Calculated properties

We ran DFT-LDA on HfZr<sub>3</sub>Pb<sub>2</sub>As<sub>2</sub> (space group P-6m2) and found that its D(E) averaged from about 0.4 eV below to about 0.4 eV above E<sub>F</sub> is 0.687 states/eV per atom.
When Au3Ge (space group Pmmn) is calculated with GGA-PBEsol, the D(E) averaged from about 0.4 eV below to about 0.4 eV above E<sub>F</sub> is 0.274 states/eV per atom.
When Rh2Pt4In7Sn (space group Pm) (+1.6% uniaxial strain along [100]) is calculated with HSE, the D(E) averaged from about 0.4 eV below to about 0.4 eV above E<sub>F</sub> is 0.404 states/eV per atom.
We ran HSE on W<sub>4</sub>Cr<sub>9</sub> (space group R-3m) ((0001)-plane biaxial strain: -0.8%) and found that its D(E) averaged from about 0.4 eV below to about 0.4 eV above E<sub>F</sub> is 0.669 states/eV per atom, its strain energy E<sub>s</sub> is 2.708 meV per atom and its mean in-plane normal stress in the tension-positive convention is -4.800 GPa.
We ran GGA-PBEsol on Mn<sub>2</sub>PtCu<sub>8</sub> (space group C2/m) (remark: not the ground state) and found that its D(E) averaged from about 0.4 eV below to about 0.4 eV above E<sub>F</sub> is 0.501 states/eV per atom, its spin polarization ratio near the Fermi energy is -33.29 % and its maximum spin magnetic moment on a single atom is 3.465 μ_B.
We ran SG4 on CoCu<sub>4</sub>Sn<sub>7</sub> (space group Cmm2) and found that its D(E) averaged from about 0.4 eV below to about 0.4 eV above E<sub>F</sub> is 0.510 states/eV per atom.
When Zr4Cu3Ni5Sn4 (space group P-43m) (on the lattice of Zr4Ni5Ag3Sn4) is calculated with HSE, the D(E) averaged from about 0.4 eV below to about 0.4 eV above E<sub>F</sub> is 0.261 states/eV per atom.
We ran GGA-PBEsol on Ni<sub>2</sub>Pd<sub>4</sub>Cu<sub>3</sub>Al<sub>3</sub> (space group P3m1) and found that its D(E) averaged from about 0.4 eV below to about 0.4 eV above E<sub>F</sub> is 0.514 states/eV per atom.
We ran vdW-DF3-opt2 on Ag<sub>3</sub>BiSe<sub>4</sub> (space group Pc) and found that its D(E) averaged from about 0.4 eV below to about 0.4 eV above E<sub>F</sub> is 0.606 states/eV per atom.
When AlSe2 (space group Pa-3) is calculated with OFR2, the D(E) averaged from about 0.4 eV below to about 0.4 eV above E<sub>F</sub> is 0.617 states/eV per atom.
We ran r2SCAN+rVV10 on Nb<sub>4</sub>AlN<sub>3</sub> (space group P6<sub>3</sub>/mmc) and found that its D(E) averaged from about 0.4 eV below to about 0.4 eV above E<sub>F</sub> is 0.422 states/eV per atom.
When Au<sub>4</sub>In<sub>3</sub>Sn<sub>3</sub>Sb<sub>2</sub> (space group R3m) (+1% biaxial strain in (0001), no Poisson relaxation) is calculated with r²SCAN, the D(E) averaged from about 0.4 eV below to about 0.4 eV above E<sub>F</sub> is 0.417 states/eV per atom, the strain energy E<sub>s</sub> is 2.318 meV per atom and the mean in-plane normal stress in the tension-positive convention is 1.430 GPa.
When Sn2VReS8 (space group Imm2) is calculated with r2SCAN+D3(BJ), the D(E) averaged from about 0.4 eV below to about 0.4 eV above E<sub>F</sub> is 0.132 states/eV per atom.
We ran HSE on La<sub>12</sub>Sn<sub>3</sub>Al (space group P4/mmm) and found that its D(E) averaged from about 0.4 eV below to about 0.4 eV above E<sub>F</sub> is 0.997 states/eV per atom, its shear modulus (VRH average) is 24.56 GPa, its polycrystalline Young's modulus (Hill) is 61.77 GPa, its stiffness matrix element C11 is 66.29 GPa, its stiffness matrix element C12 is 30.71 GPa and its stiffness matrix element C13 is 30.26 GPa.
When Sc<sub>8</sub>AlInBi<sub>2</sub>N<sub>4</sub> (space group Imm2) ((001)-plane biaxial strain: +3%) is calculated with HSE, the D(E) averaged from about 0.4 eV below to about 0.4 eV above E<sub>F</sub> is 0.404 states/eV per atom.
When MgNiZn10 (space group Imm2) is calculated with HSE, the D(E) averaged from about 0.4 eV below to about 0.4 eV above E<sub>F</sub> is 0.168 states/eV per atom.
When Au<sub>6</sub>Si<sub>2</sub>O<sub>7</sub> (space group C2/m) is calculated with TASK, the D(E) averaged from about 0.4 eV below to about 0.4 eV above E<sub>F</sub> is 0.088 states/eV per atom.
When Ge7Si6C3 (space group R3m) (at 12 GPa) is calculated with r²SCAN, the D(E) averaged from about 0.4 eV below to about 0.4 eV above E<sub>F</sub> is 0.118 states/eV per atom.
We ran GGA-PBEsol on Cr<sub>2</sub>Ru<sub>3</sub>Rh<sub>3</sub>Hg<sub>4</sub> (space group Pmmm) and found that its D(E) averaged from about 0.4 eV below to about 0.4 eV above E<sub>F</sub> is 1.087 states/eV per atom, its spin polarization ratio near the Fermi energy is 8.12 % and its maximum spin magnetic moment on a single atom is 1.125 μ_B.
We ran r²SCAN on Sc5SiSe4S (space group C2/m) (-2% biaxial strain in the (001) plane) and found that its D(E) averaged from about 0.4 eV below to about 0.4 eV above E<sub>F</sub> is 0.228 states/eV per atom, its strain energy E<sub>s</sub> is 10.05 meV per atom and its mean in-plane normal stress in the tension-positive convention is -3.759 GPa.
We ran DFT-LDA on Nb<sub>3</sub>Mn<sub>5</sub>Co<sub>3</sub>Zn (space group P3m1) and found that its D(E) averaged from about 0.4 eV below to about 0.4 eV above E<sub>F</sub> is 1.215 states/eV per atom and its maximum spin magnetic moment on a single atom is 0.000 μ_B.
When Sn<sub>7</sub>SSe<sub>5</sub>Te (space group R3m) (in the unit cell of Ge<sub>7</sub>SSe<sub>5</sub>Te) is calculated with GGA-PBEsol, the D(E) averaged from about 0.4 eV below to about 0.4 eV above E<sub>F</sub> is 0.162 states/eV per atom.
We ran GGA-PBEsol on Ta<sub>4</sub>MnRu (space group Pmmn) and found that its D(E) averaged from about 0.4 eV below to about 0.4 eV above E<sub>F</sub> is 0.634 states/eV per atom.
We ran HSE03 on Ba3Au2Zn2P4 (space group P-3m1) (at 8 GPa) and found that its D(E) averaged from about 0.4 eV below to about 0.4 eV above E<sub>F</sub> is 0.120 states/eV per atom.